Calculated properties

formula & case & functional & remark & average ICOHP of intact back bonds to Ni and Si before modification, for surface Si that bonds to 1 added F [eV] & average ICOHP of intact back bonds to Ni and Si after modification, for surface Si bonded to 1 added F [eV] \\
\hline
F-adsorbed NiSi(010) (7.1 atoms/nm² on the bare surface, Pnma setting with b shortest) & A = 1.13 nm² per surface cell & r2SCAN+rVV10 & a rebuilt layer, which a real surface needn't reach; from a provisional projection; the starting surface has a lower form & -2.22 & -2.41 \\